Crystal & Space group & Case & Functional & Result \\
\hline
ZnCu2SiS2Se2 & Fmm2 & -3% biaxial strain in the (001) plane & LDA & E_strained − E_unstrained 11.69 meV per atom; avg. in-plane stress (+ = tension) -3.420 GPa \\
HfPbO3 & R3m & -2.25% biaxial strain in the (0001) plane & PBEsol & E_strained − E_unstrained 13.30 meV per atom; avg. in-plane stress (+ = tension) -6.689 GPa \\
rhombohedral Ca3SiO5 & - & +0.5% uniaxial strain along [0001] & PET-MAD-S 1.6+D3(BJ) (machine-learned potential) & E_strained − E_unstrained 0.167 meV per atom; applied uniaxial stress (σ > 0 for tension) 0.760 GPa \\
ZrBaF6 & Cmme & +3% biaxial strain in the (001) plane & r2SCAN & E_strained − E_unstrained 10.93 meV per atom; avg. in-plane stress (+ = tension) 3.892 GPa \\
CdAg2SiSe3Te & Cm & -3% biaxial strain in the (100) plane & PET-OMAD-S (machine-learned potential) & E_strained − E_unstrained 8.986 meV per atom; avg. in-plane stress (+ = tension) -1.762 GPa \\
Bi2O2Se & I4/mmm & -0.5% uniaxial strain along [100] & PBEsol & E_strained − E_unstrained 0.173 meV per atom; applied uniaxial stress (σ > 0 for tension) -0.609 GPa \\
Mg3N2 & P63/mmc & +2% biaxial strain in the (0001) plane & PBEsol & E_strained − E_unstrained 8.193 meV per atom; avg. in-plane stress (+ = tension) 5.100 GPa \\
Al3GaN4 & C2/m & -3% biaxial strain in the (001) plane & MS2 & E_strained − E_unstrained 30.03 meV per atom; avg. in-plane stress (+ = tension) -19.34 GPa \\
3R-InCuO2 & - & +1.5% uniaxial strain along [11-20] & AM05 & E_strained − E_unstrained 1.217 meV per atom; applied uniaxial stress (σ > 0 for tension) 1.876 GPa \\
4H-GaSe & - & +2% uniaxial strain along [1-100] & rVV10 & E_strained − E_unstrained 2.424 meV per atom; applied uniaxial stress (σ > 0 for tension) 1.510 GPa \\
AlN & Fm-3m & +1% biaxial strain in the (001) plane, other dimensions held & r2SCAN & E_strained − E_unstrained 3.055 meV per atom; avg. in-plane stress (+ = tension) 6.156 GPa \\
BaS3 & P-421m & +1.5% biaxial strain in the (001) plane, other dimensions held & LDA & E_strained − E_unstrained 2.780 meV per atom; avg. in-plane stress (+ = tension) 1.632 GPa \\